Calculated properties

| formula | system | method | length of the newly formed Rh–H bond in the first product [Å] | Mayer's bond order for the new rhodium-hydrogen bond in the first-listed product | q_Rh (Hirshfeld, product 1) [e] | distance between the newly bonded Si and O atoms in the second product [Å] | Mayer bond order (MBO) of the newly formed Si–O bond in the second product | partial atomic charge (Hirshfeld) of the reaction-center Si in product 2 [e] |
|---|---|---|---|---|---|---|---|---|
| gas-phase ligand exchange Rh(C2H4)2(acac) + Si2H6 → RhH(C2H4)2 + CH3C(O)CHC(CH3)OSiH2SiH3 | acac: acetylacetonate | ωB97X-D3(BJ) | 1.50 | 0.97 | 0.31 | 1.70 | 1.09 | 0.28 |